{"compound": "Cd4Se3S", "space_group": "P-43m", "method": "r2SCAN", "energy of formation [eV/atom]": -0.8}
{"compound": "NiAl₃₂Sb₃₂", "space_group": "#215", "method": "r2SCAN", "energy of formation [eV/atom]": -0.2}
{"compound": "NiRhCu2ZnAl3", "space_group": "R3m", "method": "r2SCAN", "energy of formation [eV/atom]": -0.5}
{"compound": "KBa₂Ta₂VO₉", "space_group": "#164", "method": "r2SCAN", "energy of formation [eV/atom]": -3.1}
{"compound": "CsMoTcO7", "space_group": "Cmc21", "method": "r2SCAN+U+rVV10", "energy of formation [eV/atom]": -1.9}
{"compound": "NiTi3O8", "space_group": "Cmmm", "method": "r2SCAN+U", "energy of formation [eV/atom]": -2.6}
{"compound": "MgMn₂Si₄O₁₂", "space_group": "#2", "method": "r2SCAN+U+rVV10", "energy of formation [eV/atom]": -2.8}
{"compound": "Na₃SF", "space_group": "#62", "method": "r2SCAN", "energy of formation [eV/atom]": -1.9}
{"compound": "Ti4O3N", "space_group": "Pm-3m", "method": "r2SCAN", "energy of formation [eV/atom]": -2.4}
{"compound": "LiSr₃AlSb₂Se₂", "space_group": "#160", "method": "r2SCAN+rVV10", "energy of formation [eV/atom]": -1.5}
{"compound": "Tl₂Sc₄Zr₆N₉", "space_group": "#164", "method": "r2SCAN", "energy of formation [eV/atom]": -1.8}
{"compound": "Ta₃S₄", "space_group": "#156", "method": "r2SCAN+rVV10", "energy of formation [eV/atom]": -1.1}
{"compound": "K6Tl3Hg10VS20", "space_group": "C2", "method": "r2SCAN", "energy of formation [eV/atom]": -0.6}
{"compound": "AuZn₁₆Sn₈Si₈P₃₁", "space_group": "#1", "method": "r2SCAN", "energy of formation [eV/atom]": -0.3}
{"compound": "CrTi(BO₃)₂", "space_group": "#148", "method": "r2SCAN+U", "energy of formation [eV/atom]": -2.8}
{"compound": "Nb₁₄IrAl₆C₇", "space_group": "#176", "method": "r2SCAN", "energy of formation [eV/atom]": -0.6}
{"compound": "FeNi7N", "space_group": "P1", "method": "r2SCAN", "energy of formation [eV/atom]": 0.0}
{"compound": "Fe₅Pd", "space_group": "#65", "method": "r2SCAN", "energy of formation [eV/atom]": 0.0}
{"compound": "PdTi2O6", "space_group": "P42/mnm", "method": "r2SCAN", "energy of formation [eV/atom]": -2.3}
{"compound": "CePmN₂", "space_group": "#227", "method": "r2SCAN", "energy of formation [eV/atom]": -1.7}
{"compound": "MgInI₃", "space_group": "#63", "method": "r2SCAN", "energy of formation [eV/atom]": -0.9}
{"compound": "Cs₂CuGaP₂", "space_group": "#84", "method": "r2SCAN", "energy of formation [eV/atom]": -0.5}
{"compound": "Ta28HgTe4Se4", "space_group": "P4mm", "method": "r2SCAN+rVV10", "energy of formation [eV/atom]": -0.2}
{"compound": "WC-type ZrSe", "space_group": "P-6m2", "system": "no spin", "method": "r2SCAN", "energy of formation [eV/atom]": -1.6}